Calculated properties

methylated amorphous SiO2 (a model of SiOCH), with 2.8 Si-CH3 and 1.4 OH per nm², reaction Ru(chd)(CO)3 → Ru(chd)(CO)2* + CO (Ru(chd)(CO)3 = tricarbonyl(1,3-cyclohexadiene)ruthenium), 1.45 nm² cell by r2SCAN+rVV10 (remark: one patch of a glass that a learned potential made; the slab may have a lower form) → atoms-in-molecules (AIM) charge of the reacting O atom at the transition state -1.46 e, atoms-in-molecules (AIM) charge of the reacting Ru atom at the transition state 0.82 e, atoms-in-molecules (AIM) charge of the reacting C atom at the transition state 1.03 e